{"compound": "amorphous phase of InGaZnO4 (3 K/ps quench)", "system": "O atom (bonded to 2 Ga and 1 Zn at 1.84 to 1.97 Å), quenched sample no. 4, free of defects", "method": "DFT (r2SCAN)", "remark": "such values missed their lab check; a learned potential made the glass", "quadrupole coupling C_Q of ¹⁷O [MHz]": 5.47, "field-gradient asymmetry η": 0.35}